First-principles data

- ZnCu2GeTe4 [I-42m], -1.5% uniaxial deformation along [110]: r²SCAN unit-cell parameter a 5.982 Å, c-axis lattice parameter 12.08 Å, theoretical density 5.957 g/cc, average nearest-neighbor distance ⟨dNN⟩ 2.573 Å, minimum first-shell coordination distance d_min of Ge 2.638 Å, distance from germanium to the furthest atom in its first coordination sphere 2.646 Å; vs measured: unstrained ZnCu2GeTe4 (I-42m): a = 5.999 Å (reported as stannite, Cu/Zn disorder likely, X-ray diffraction); unstrained ZnCu2GeTe4 (stannite, I-42m): density 6.067 g/cm³ (300 K, X-ray)